DFT-r2SCAN predicts that CsRh₂As₂ (I4/mmm, no. 139) has a reflectance (450 nm) of 40 %, a reflectance (550 nm) of 41 %, a reflectance (633 nm) of 33 % and a reflectance (650 nm) of 31 %.

DFT-r2SCAN predicts that BaRh6Sb4 (P-6m2) has a reflectance (450 nm) of 45 %, a reflectance (550 nm) of 55 %, a reflectance (633 nm) of 53 % and a reflectance (650 nm) of 52 %.

r2SCAN+U predicts that Li2AgCrCl6 (R3) has a nearest neighbours (Cr–Cl) of 2.37 Å, a nearest neighbours (Li–Cl) of 2.49 Å and a nearest neighbours (Ag–Cl) of 2.64 Å.

DFT-r2SCAN gives KSb(SO₄)₂ (P2₁/c, no. 14) an electrons per atom (filled shells, S 3p) of 1.3, a band centre from the valence band top (filled shells, S 3p) of -5.95 eV, an electrons per atom (filled shells, O 2p) of 4.9 and a band centre from the valence band top (filled shells, O 2p) of -2.81 eV.